DFT results

β-Al0.25Ga1.75O3/β-In0.25Ga1.75O3 heterojunction, (010) orientation, at the in-plane lattice constant of β-Al0.25Ga1.75O3 by a dielectric-dependent hybrid with spin–orbit coupling → E_c(β-In0.25Ga1.75O3) - E_c(β-Al0.25Ga1.75O3) -0.481 eV, calculated band gap of β-Al0.25Ga1.75O3 5.310 eV, calculated band gap of β-In0.25Ga1.75O3 4.877 eV
TiGe2(111) (Fddd)/Pr2O2Te(102) (I4/mmm) interface by r2SCAN+rVV10 → shortest nearest-neighbour distance across the interface 1.97 Å, dipole potential step across the interface 1.53 eV
film of WSe2(0001) (P63/mmc) on Cu2ZnSiTe4(110) (I-42m) by r2SCAN+rVV10 with HSE06 band edges → E_v(WSe2) - E_v(Cu2ZnSiTe4) -0.45 eV, E_c(WSe2) - E_c(Cu2ZnSiTe4) 0.09 eV
La2O3(0001) (P-3m1)/Fe(111) (Im-3m) interface by r2SCAN+rVV10 (remark: this method missed its lab check) → out-of-plane electronic dielectric constant of the film 4.43